{"formula": "w-AlN", "case": "point defect Mn_{i}", "xc": "HSE06", "(0/−) defect level above the top of the valence band [eV]": 5.21, "(0/−) defect level below the bottom of the conduction band [eV]": 0.39}
{"formula": "Ga2GeO5", "sg": "Cmcm, No. 63", "case": "point defect H_{i}", "xc": "HSE06", "remark": "further charges may be stable", "(+/−) defect level above the top of the valence band [eV]": 4.46, "(+/−) defect level below the bottom of the conduction band [eV]": 0.08}
{"formula": "potassium niobium selenide K3NbSe4", "sg": "Pnma, No. 62", "case": "point defect Mo_{Nb}", "xc": "HSE06", "(+/0) defect level above the top of the valence band [eV]": 1.23, "(+/0) defect level below the bottom of the conduction band [eV]": 1.43, "(0/−) defect level above the top of the valence band [eV]": 2.06, "(0/−) defect level below the bottom of the conduction band [eV]": 0.59}
{"formula": "lithium tantalum oxide Li5TaO5", "sg": "C2/m, No. 12", "case": "point defect Ta_{Li}, site 4i at 0.29 0 0.15", "xc": "HSE06", "remark": "further charges may be stable", "(4+/3+) defect level above the top of the valence band [eV]": 3.29, "(4+/3+) defect level below the bottom of the conduction band [eV]": 2.07, "(3+/2+) defect level above the top of the valence band [eV]": 3.97, "(3+/2+) defect level below the bottom of the conduction band [eV]": 1.39, "(2+/0) defect level above the top of the valence band [eV]": 4.27, "(2+/0) defect level below the bottom of the conduction band [eV]": 1.10}